crystal, symmetry, system, theory, calculated smallest direct gap [eV]
B3PAsSb, No. 156, +0.8% strain applied along the [0001] axis, hybrid DFT (HSE06), 2.296
KTlS3, Cmc21, +1.12% shear strain between [001] and [010], r2SCAN+D4+SOC, 0.975